Calculated properties

With r²SCAN, we obtain for a palladium interstitial defect in diamond (carbon) a nearest-neighbour distance dNN of Pd (neighbour: C), charge 0 of 1.81 angstrom and a nearest-neighbour distance dNN of Pd (neighbour: C), charge -1 of 1.79 angstrom.

With HSE06, we obtain for a palladium-on-silicon substitution in 3C-carborundum in F-43m a nearest-neighbour distance dNN of Pd (neighbour: C), charge -1 of 2.08 angstrom and a displacement of Pd from the lattice site in charge state -1 of 0.01 angstrom.